Calculated properties

When bilayer of CdI2-type ZnBr2 on ZrSe2 in parallel AbC AbC stacking (sites lettered from the bottom) (stacking written from the bottom layer up, anion sites capitalized, lattice mismatch fully accommodated by strain) is calculated with optB86b-vdW (remark: not checked against measurements), the calculated band-gap energy is 0.36 eV.

We ran r2SCAN on an O atom (bonded to 1 In and 2 Zn; 3.90 Å from the defect) at interstitial H (charge -1; as a hydroxyl; nearest metals Zn at 2.4 Å, Zn at 2.4 Å, Zn at 2.7 Å, Zn at 2.8 Å and Zn at 2.9 Å) in amorphous InZnO_x (In/Zn = 1/3) (remark: not checked against measurements; a learned potential made the glass; it may ionize in a larger cell; metals trap two of the electrons, and in HSE06 such forms are almost never as stable as charge +1; includes a lasting rearrangement of the glass; without the cell's charged background, about 0.2 eV higher per unit of positive charge; with the core hole its sign may differ) and found that its initial-state O 1s core-level binding energy shift relative to the O average in the defect-free film is -0.41 eV and its O 1s BE shift (initial state only, same atom, defective minus pristine) is -0.09 eV.

When the surface reaction Ir(CH2CHCH2)(CO)3_ads → Ir(CH2CHCH)(CO)3_ads + H_ads on single-crystal Ir(100) is calculated with optB88-vdW//rev-vdW-DF2 (remark: the same calculation in rev-vdW-DF2 missed its lab check; it probably has a faster way to split), the reaction barrier measured from the adsorbed reactant is 0.66 eV and the ETS relative to the gas-phase reactant is -4.34 eV.

We ran transition-state theory on HSE06-D3(BJ)//r2SCAN+rVV10 on the reaction O-SiHMe(OEt)* + O3 → O-SiMe(OEt)(OOOH)* (oxidant's insertion; following O-H* + SiHMe(OEt)2 → O-SiHMe(OEt)* + EtOH; the grafted Si is bonded to one O of the surface) on α-cristobalite SiO2(101) with single silanols (one OH per surface Si) at 4.9 per nm² (surface cell area 1.63 nm²) (remark: not checked against measurements; one determinant describes ozone poorly) and found that its log10 of the rate constant in s⁻¹ from the adsorbed state at 300 °C is 9.0.

We ran HSE06 on substitutional Au on the Al site in α-aluminum(III) oxide (space group R-3c) (charge 0, spin 1, about C3 symmetry, nucleus: Al with 6 O at 1.84 to 1.97 Å, 2.85 Å from the atom with the most spin, mean of 3 alike) (remark: the isotropic part lacks core polarization) and found that its isotropic ²⁷Al HFCC is -4.02 MHz and its ²⁷Al dipolar hyperfine coupling b (A∥ = a_iso + 2b) is 0.49 MHz.

When GeTe (space group R3m) (polar rhombohedral structure, in shear on (10-11) along [-12-10], other stresses relaxed) is calculated with PBEsol (remark: the same calculation in r2SCAN missed its lab check; the functionals may not fail in the same way; the crystal gives way abruptly), the ideal shear strength (first maximum of the true stress) is 1.59 GPa.

We ran PBEsol on HSE06 geometries on As on Ge's site next to a vacancy of Ge in diamond-cubic Ge (space group Fd-3m) (at the measured lattice, charge -2, spin 1/2, about Cs symmetry, nucleus: Ge with 4 Ge at 2.45 to 2.46 Å, 4.28 Å from the atom with the most spin, mean of 2 alike) (remark: probably depends on the cell's size; sensitive to the k-mesh; the isotropic part lacks core polarization) and found that its ⁷³Ge Fermi contact hyperfine interaction is -3.96 MHz and its ⁷³Ge dipolar hyperfine constant T (A∥ = a_iso + 2T) is -1.11 MHz.

We ran ωB97M-V on a saddle from the learned potential OrbMol-v2 on the gas-phase ligand exchange Ni(Me-amd)2 + BH3 → NiH(Me-amd) + BH2N(C(CH3)(NCH3))(CH3) (Me-amd: N,N'-dimethylacetamidinate) (remark: not checked against measurements; DFT didn't confirm this saddle) and found that its E(TS2) − E(separated reactants), triplet path, step 2 of 2 is -78.1 kJ/mol.

When Ru(cyclo[CH2CHCHCHCHCH])(C6H6) adsorbed on Al/Ru-terminated RuAl(110) is calculated with rev-vdW-DF2 (remark: an adsorbate's ring lies on the surface, and has nearly left its metal), the minimum adsorbate–surface Ru–Al distance is 2.50 angstrom, the minimum Ru(ads)-Ru(surf) bond distance is 2.63 angstrom, the minimum adsorbate–surface C–Ru distance is 2.16 angstrom, the minimum adsorbate–surface C–Al distance is 2.13 angstrom, the length of the longest Ru-C bond within the adsorbed species is 2.38 angstrom and the d_Ru–H of the adsorbed species is 1.94 angstrom.

We ran ωB97M-V//ωB97X-D3(BJ) on the reactant complex of the gas-phase ligand exchange MoO2F2 + SiH(CH3)3 → MoH(O)2F + SiF(CH3)3 (singlet) (remark: not checked against measurements) and found that its enthalpy relative to the separated reactants at 298 K is -18.4 kJ/mol.

We ran PBEsol on a 3-atom Mg cluster on bare C54-TiSi2(001) (most stable structure located, not reacted with the substrate) (remark: the same calculation in r2SCAN+rVV10 missed its lab check; rests on an intact structure that is metastable against reacting with the surface; the thin slab distorts; the surface is metastable, as it has a lower form) and found that its cluster binding energy per atom vs. separated adatoms on the surface (positive = bound) is 0.41 eV, its binding energy of one atom to the rest of the adsorbed cluster, relative to an isolated adatom (positive if bound) is 0.75 eV, its formation energy per atom relative to the bulk metal is 0.13 eV and its average energy per atom needed to remove all atoms of the cluster from the surface to vacuum as free atoms is 1.58 eV.

When an ordered monolayer of the phosphonic acid C6H2F5O3P (R-PO(OH)2 → RPO3H* + ½ H2, R = pentafluorophenyl) on (110) face of bare tungsten (surface density 2.83 molecules per nm², 1 in each cell) is calculated with rev-vdW-DF2 (remark: this kind of calculation missed its lab check; such changes were mostly too negative), the coating-induced work function change is -1.10 eV.

When an O atom (bonded to 2 Ga and 1 Zn at 1.81 to 1.92 Å) in amorphous GaZnO_x (Ga/Zn = 2/1) (quenched, defect-free, sample ID 5) is calculated with r2SCAN (remark: such values missed their lab check; a learned potential made the glass), the C_Q(¹⁷O) is 5.30 MHz and the ηQ is 0.41.

When perovskite KTaO3 ((110) film at -2% biaxial strain, space group Cmmm) is calculated with r2SCAN+rVV10 (remark: not checked against measurements), the average K bond length is 2.789 angstrom, the length of the shortest bond to any potassium atom is 2.759 angstrom, the K effective coordination number is 12.0, the largest deviation of K from its ideal lattice site is 0.00 angstrom, the average Ta bond length is 1.973 angstrom and the length of the shortest bond to any tantalum atom is 1.951 angstrom.

When S on Si's site near the interface of pseudomorphic Si0.75Ge0.25 on Si(001) (2.1 Å into the Si0.75Ge0.25 from interface 1, at a site bonded to 4 Si) is calculated with r2SCAN (remark: one site in one model; shallow levels aren't counted), the equilibrium trap charge state with the Fermi level at Ev of Si0.75Ge0.25 is 2 e and the lowest-energy charge state with the Fermi level at the Si0.75Ge0.25 CBM is 0.00 e.

We ran r2SCAN on interstitial H near SiO2-covered polar faces of Al0.25Ga0.75N (1.5 Å on the a-SiO2 side of interface 1, Al0.25Ga0.75N(0001) metal face, +1 state bonded to 1 N, -1 state bonded to 1 Al) (remark: one site in one model; shallow levels aren't counted; its depth differs with its charge) and found that its equilibrium trap charge state with the Fermi level at Ev of Al0.25Ga0.75N is 1 e and its lowest-energy charge state with the Fermi level at the Al0.25Ga0.75N CBM is -1 e.